Calculated properties

Calculations on the (10-10) facet of hexagonal Sc3Ru3BP2 (space group P-62m) (22.6 Å slab) with HSE06 hybrid DFT yield a work function φ of 3.54 eV.
With rVV10, we obtain for a sheet of AsSeCl (space group P63mc) (5 layers) (remark: doubtful) a work function φ of 7.13 eV.
With SG4, we obtain for the (110) surface of Y2PtAl (space group P4/mmm) (10.0 Å film) a work function φ of 3.45 eV.
Calculations on the (110) surface of Mn3Fe4 (space group C2/m) (11.4 Å film) with HSE06 hybrid DFT (remark: doubtful) yield a work function φ of 4.14 eV.
With HSE06 hybrid DFT, we obtain for the (110) surface of HfCoNiIn (space group F-43m) (4.4 Å film) (remark: doubtful) a work function φ of 4.22 eV.
Calculations on the (11-20) facet of trigonal Pt2Al3 (space group P-3m1) (4.2 Å slab) with GGA-PBEsol yield a work function φ of 4.84 eV.
Calculations on a freestanding sheet of rhombohedral SbSe2 (space group R-3m) (layer count 2) with PBEsol+D3(BJ) (remark: doubtful: the result may have an error that comes from the set-up or the analysis) yield a work function φ of 5.35 eV.
With HSEsol, we obtain for the (10-10) facet of hexagonal Fe6SiGe2 (space group P-62m) (11.2 Å slab) a work function φ of 4.62 eV.
With HSE06 hybrid DFT, we obtain for the (100) facet of tetragonal LaZrSi (space group P4/nmm) (6.4 Å slab) a work function φ of 3.40 eV.
With DFT-LDA, we obtain for the (11-20) facet of rhombohedral MgSc2O (space group R3m) (4.8 Å slab) a work function φ of 3.25 eV.
Calculations on the (100) facet of orthorhombic RhGeO4 (space group Cmmm) (12.6 Å slab) with vdW-DF3-opt1 yield a work function φ of 6.76 eV.
With HSE06 hybrid DFT, we obtain for the (100) facet of tetragonal Y2Sc2CSb2 (space group I4/mmm) (4.4 Å slab) a work function φ of 3.27 eV.
With DFT-LDA, we obtain for the (110) facet of monoclinic Pb6S5 (space group C2/m) (11.8 Å slab) a work function φ of 3.62 eV.
Calculations on the (001) facet of orthorhombic ScRhAs (space group Pnma) (15.0 Å slab) with GGA-PBEsol yield a work function φ of 3.50 eV.
Calculations on a Pd(Ni)^{×} center in a sheet of TaPdNiTe3 (36 atoms per supercell) with GGA-PBEsol yield a work function φ of 4.60 eV.
Calculations on the (110) surface of Au4GeBi2 (space group P21/m) (9.0 Å film) with r2SCAN meta-GGA yield a work function φ of 4.22 eV.